Calculated properties

| compound | system | theory | remark | net Bader charge of the reacting Si atom at the TS [e] |
|---|---|---|---|---|
| amorphous SiO2 with 4.1 OH per nm² | reaction O-H* + SiH(NMe2)3 → O-Si(NMe2)3* + H2 (SiH(NMe2)3 = tris(dimethylamino)silane), 1.45 nm² cell | r2SCAN+rVV10 | one patch of a glass that a learned potential made; the slab has a lower form | 3.06 |